DFT results

Crystal; Case; Method; Remark; Result
the reaction SiHCl* → SiCl* + H* on Mo/Si-terminated tetragonal MoSi2(110); -; harmonic transition-state theory on r2SCAN+rVV10//rev-vdW-DF2; "the same calculation in rev-vdW-DF2 missed its lab check on barriers; no saddle was found on the path"; "log10 k_fwd (s⁻¹) at 200 °C 12.8; log10 k_fwd (s⁻¹) at 300 °C 13.1; log10 k_fwd (s⁻¹) at 400 °C 13.1; log10 of the reverse rate constant in s⁻¹ at 300 °C, per site at unit coverages 13.1"
reaction ScCp2Cl* + H* → ScCp2* + HCl* on Al/Sc-terminated Al3Sc(111) precovered with 10.3 H per nm²; periodic surface cell of 2.03 square nanometres; harmonic transition-state theory on rev-vdW-DF2; "this method missed its lab check on clean surfaces' barriers; the saddle has no imaginary mode on a rigid slab; may be too fast, as any rise to the separated fragments isn't counted"; "log10 k_fwd (s⁻¹ per site, unit coverages) at 200 °C -6.1; log10 k_fwd (s⁻¹ per site, unit coverages) at 300 °C -2.8; log10 k_fwd (s⁻¹ per site, unit coverages) at 400 °C -0.4"
the reaction SiH4* + F* → SiH3* + HF* on Si-terminated Mo3Si(110) precovered with 17.7 F per nm²; 1.35 nm² cell; harmonic transition-state theory on rev-vdW-DF2; "this method missed its lab check on clean surfaces' barriers; the surface itself rearranges; it may split as it lands; the layer rearranges into a higher form than its reference, and a lower one may exist; only an estimate, as no saddle converged"; "log10 k_fwd (s⁻¹ per site, unit coverages) at 200 °C -15.4; log10 k_fwd (s⁻¹ per site, unit coverages) at 300 °C -10.6; log10 k_fwd (s⁻¹ per site, unit coverages) at 400 °C -7.2"
reaction Ru(cymene)(chd)* → Ru(cyclo[C(C(CH3)2)CHCHC(CH3)CHCH])(chd)* + H* on Ru(0001) precovered with 7.5 O per nm²; 1.59 nm² cell, chd: 1,3-cyclohexadiene, cymene: p-cymene; harmonic transition-state theory on rev-vdW-DF2; "this method missed its lab check on clean surfaces' barriers; includes a transfer of charge that depends on the cell, and is probably overstated; may be too fast, as any rise to the separated fragments isn't counted"; "log10 k_fwd (s⁻¹) at 200 °C 7.3; log10 k_fwd (s⁻¹) at 300 °C 8.3; log10 k_fwd (s⁻¹) at 400 °C 9.0"
N₂O* → N₂* + O* on Ir(111) at a MeCp precoverage of 1.9 nm⁻²; periodic surface cell of 1.61 square nanometres; harmonic transition-state theory on optB88-vdW//rev-vdW-DF2; the same calculation in rev-vdW-DF2 missed its lab check on clean surfaces' barriers; "log10 k_fwd (s⁻¹) at 200 °C 13.0; log10 k_fwd (s⁻¹) at 300 °C 13.1; log10 k_fwd (s⁻¹) at 400 °C 13.1; log10 of the reverse rate constant in s⁻¹ at 300 °C, per site at unit coverages -5.3; log₁₀ of the reaction probability per gas-surface collision at 300 °C, without blocking by the layer 0.0"
decomposition step of surface-bound cyclic C(CHCH)CH(O)CHCHCH to cyclic C(CHC)CH(O)CHCHCH plus adsorbed H on Rh(100); -; harmonic transition-state theory on rev-vdW-DF2; this method missed its lab check on barriers; "log10 k_fwd (s⁻¹) at 200 °C 8.3; log10 k_fwd (s⁻¹) at 300 °C 9.2; log10 k_fwd (s⁻¹) at 400 °C 9.8; log10 of the reverse rate constant in s⁻¹ at 300 °C, per site at unit coverages 7.7"
the reaction TaCp2* + H* → Ta(Cp)* + CpH* on Si-terminated TaSi2(10-12); -; harmonic transition-state theory on RPBE//rev-vdW-DF2; "the saddle is only one stage's, and another may be higher; the barrier may be far too high, as the path may not begin at the reactant's lowest pose; DFT didn't follow the whole path"; "log10 k_fwd (s⁻¹ per site, unit coverages) at 200 °C -0.2; log10 k_fwd (s⁻¹ per site, unit coverages) at 300 °C 2.1; log10 k_fwd (s⁻¹ per site, unit coverages) at 400 °C 3.7; log10 of the reverse rate constant in s⁻¹ at 300 °C, per site at unit coverages -8.1"
reaction Al(C2H5)2(EtCp)* → Al(C2H5)(EtCp)* + C2H5* on Al/Co-terminated CoAl(110); -; harmonic transition-state theory on optB88-vdW//rev-vdW-DF2; "the same calculation in rev-vdW-DF2 missed its lab check on barriers; an adsorbate's ring lies on the surface, and has nearly left its metal"; "log10 k_fwd (s⁻¹) at 200 °C 12.2; log10 k_fwd (s⁻¹) at 300 °C 12.3; log10 k_fwd (s⁻¹) at 400 °C 12.3"
RuCl₄* + AlCl₃* -> AlCl₄* + RuCl₃* on Al/Ru-terminated RuAl (110); -; harmonic transition-state theory on r2SCAN+rVV10//rev-vdW-DF2; "the same calculation in rev-vdW-DF2 missed its lab check on barriers; close to its periodic image, so may depend on the cell's size; only an estimate, as no saddle converged; the slab's lower magnetic state isn't used; further bonds break past the saddle"; "log10 k_fwd (s⁻¹ per site, unit coverages) at 200 °C 3.4; log10 k_fwd (s⁻¹ per site, unit coverages) at 300 °C 5.1; log10 k_fwd (s⁻¹ per site, unit coverages) at 400 °C 6.3; log10 of the reverse rate constant in s⁻¹ at 300 °C, per site at unit coverages 12.9"
CHOH* scission to HCO* + H* on Si-terminated ZrSi₂ (021) (axis convention c < a < b); -; harmonic transition-state theory on rev-vdW-DF2; this method missed its lab check on barriers; "log10 k_fwd (s⁻¹) at 200 °C 9.7; log10 k_fwd (s⁻¹) at 300 °C 10.3; log10 k_fwd (s⁻¹) at 400 °C 10.7; log10 of the reverse rate constant in s⁻¹ at 300 °C, per site at unit coverages 3.2"
bond cleavage in Si₂Cl₆* giving SiCl₂SiCl₃* + Cl* on Si-terminated C54-TiSi₂(111) after preadsorption of 13.2 F atoms nm⁻²; periodic surface cell of 1.36 square nanometres; harmonic transition-state theory on optB88-vdW//rev-vdW-DF2; "the same calculation in rev-vdW-DF2 missed its lab check on clean surfaces' barriers; the surface itself rearranges; the layer rearranges into a lower form than its reference; the layer has a lower arrangement that the search missed; counts from the reactant's rearranged layer; the top may be too high, as its layer is in a higher form than the reactant's; the search may have missed a lower arrangement of the layer; may include a further rebuilding of the surface; the layer is metastable; the barrier may be too low, as DFT didn't follow the whole path; may be too fast, as any rise to the separated fragments isn't counted"; "log10 k_fwd (s⁻¹) at 200 °C 0.2; log10 k_fwd (s⁻¹) at 300 °C 2.4; log10 k_fwd (s⁻¹) at 400 °C 4.1"
HCO* → CO* + H* on θ-CuAl₂(101) (Al/Cu-terminated); -; harmonic transition-state theory on optB88-vdW//rev-vdW-DF2; "the same calculation in rev-vdW-DF2 missed its lab check on barriers; the surface itself rearranges"; "log10 k_fwd (s⁻¹) at 200 °C 3.5; log10 k_fwd (s⁻¹) at 300 °C 5.5; log10 k_fwd (s⁻¹) at 400 °C 7.0"